Calculated properties

compound; symmetry; system; method; remark; result
YCBr; -; sheet; PBEsol; -; density of states within about 0.4 eV of the Fermi level 0.236 states/eV per atom
Ge2Sc2SeTe4; #8; (010)-oriented surface, 11.5 Å thick film; WC; -; electron affinity 3.8 eV
ThSbTe; #129; neutral V_{Sb}, 24-site supercell; PBEsol; -; density of states within about 0.4 eV of the Fermi level 0.534 states/eV per atom
hexagonal diamond Si; -; neutral Li_{i}, 36-site supercell; PBEsol; -; largest shift of a host atom 0.074 Å
α-cristobalite SiO2; #92; neutral He_{i}, 24-atom host supercell, Si-rich regime; PBEsol; -; formation energy 0.2 eV
AlGa2As3; #186; Cd_{Ga} (site 2 of 2), substitution level 1/12; LDA; doubtful: it includes the strain energy of another functional's geometry; substitution energy 1.1 eV
Zn4MgTe5; #160; (11-20)-oriented surface, 8.8 Å thick film; RPBE; -; ionization potential 5.3 eV
VNbN2; #156; (11-20)-oriented surface, 7.8 Å thick film; WC; -; density of states within about 0.2 eV of the Fermi level 0.552 states/eV per atom